Simulation summary

A surface Ge atom (bonded to 4 Ge, and to Hf of the adsorbate; 1.7 Å below the adsorbate-free surface's top heavy atom) beside the adsorbed product of the step HfCl4 → HfCl3* + Cl* on p(2×2) asymmetric-dimer reconstruction of clean Ge(100) (coverage 0.78 per nm²) was studied in r2SCAN+rVV10 (remark: the product may have lower forms), where its lower end of the Ge–Ge bond-length range equals 2.48 Å, its maximum Ge–Ge bond length equals 2.56 Å and its interatomic distance of the Ge-Hf bond (substrate to adsorbate) equals 3.02 Å.